- glassy InGaZnO4, O atom (bonded to 1 In and 3 Zn; 2.88 Å from the defect) at an O vacancy holding one H (charge -1; as H on metal; the missing O was bonded to 1 Ga and 2 Zn; nearest metals Zn at 1.9 Å, Ga at 2.0 Å, Zn at 2.1 Å, Ga at 2.6 Å and Zn at 2.9 Å): HSE06 on r2SCAN geometries (remark: such values missed their lab check; a learned potential made the glass; metals trap two of the electrons, and in HSE06 such forms are almost never as stable as charge +1; includes a lasting rearrangement of the glass) oxygen-17 quadrupolar coupling C_Q -2.36 MHz